Computed values

| Crystal | Method | Closest C(ads)–Ni(surf) contact [Å] | Closest C(ads)–Si(surf) contact [Å] | Closest N(ads)–Si(surf) contact [Å] | d(C–H) in the adsorbate [Å] | d_C–C of the adsorbed species [Å] | d(C–N) in the adsorbate [Å] |
|---|---|---|---|---|---|---|---|
| CH2CNH adsorbed on Ni/Si-terminated NiSi(010) (axes b < a < c) | rev-vdW-DF2 | 2.17 | 1.90 | 1.77 | 1.09 | 1.40 | 1.38 |